Calculations on Sn₂Ge₂RuP₄ [P1] with PET-MAD-S 1.6 (machine-learned potential) yield a G_Hill of 59.16 GPa, a polycrystalline Young's modulus (Hill) of 147.2 GPa, a max. Γ phonon freq. (computed cell) of 378.5 cm^-1, an enthalpy of mixing ΔH_mix from the P1 end members Ge₄RuP₄ and Sn₄RuP₄ of 37.72 meV atom⁻¹, a νH of 0.244 and an isotropic aggregate VP of 5.603 km s⁻¹.
With DFT (PBEsol), we obtain for the Pd-Ni compound PdNi₈ [I4/mmm] (remark: without LO-TO splitting) a maximum zone-center phonon frequency (no LO-TO splitting) of 281 cm^-1.